First-principles data

- clean stepped Si(001)-2×1 with rebonded SB steps, reaction SiH2Cl2(g) → SiHCl2* + H* (dissociative adsorption) at two neighbouring rebonded atoms at a step's foot (bare Si and bare Si), 4.73 nm² supercell: r²SCAN+rVV10 (remark: the steps were kept buckled, though a level form with spins is lower in some methods) TS distance between the two Si atoms that become bonded 3.04 Å, d(H–Si) at the TS (bond formed) 1.95 Å, TS bond length of the Si–H bond that is cleaved 1.56 Å, lower bound on ν‡ (imaginary mode, absolute value) 56 1/cm